Computed values

crystal	space group	expt.	functional	result
PbPo	Fm-3m	density = 9.6 g/cm³ (halite)	r2SCAN+rVV10	crystallographic density Dx 9.54 g/cc; energy relative to competing phases -143 meV atom⁻¹; cohesive energy of the solid 3.11 eV/atom
AuI2	C2/m	-	r2SCAN+rVV10	crystallographic density Dx 7.20 g/cc; energy relative to competing phases 24 meV atom⁻¹; cohesive energy of the solid 2.26 eV/atom; N(EF) 0.58 per eV per atom
ordered In0.5Ga0.5N	I-42d	-	DFT (r2SCAN)	crystallographic density Dx 6.62 g/cc; energy relative to competing phases 33 meV atom⁻¹; cohesive energy of the solid 4.05 eV/atom
ordered Mg0.25Cd0.25Zn0.5Se	I-4	-	r2SCAN+rVV10	crystallographic density Dx 4.90 g/cc; energy relative to competing phases 15 meV atom⁻¹; cohesive energy of the solid 3.11 eV/atom
Cd2HgO3	C2/m	-	DFT (r2SCAN)	crystallographic density Dx 8.89 g/cc; energy relative to competing phases 6 meV atom⁻¹; cohesive energy of the solid 2.84 eV/atom
Ga3Nb5	I4/mcm	-	DFT (r2SCAN)	crystallographic density Dx 8.32 g/cc; energy relative to competing phases 10 meV atom⁻¹; cohesive energy of the solid 5.50 eV/atom; N(EF) 0.52 per eV per atom
AgCaSr	P21/c	-	DFT (r2SCAN)	crystallographic density Dx 3.69 g/cc; energy relative to competing phases 12 meV atom⁻¹; cohesive energy of the solid 2.45 eV/atom; N(EF) 0.71 per eV per atom
HfLiSe2	P-3m1	-	r2SCAN+rVV10	crystallographic density Dx 7.32 g/cc; energy relative to competing phases 14 meV atom⁻¹; cohesive energy of the solid 4.90 eV/atom; N(EF) 0.34 per eV per atom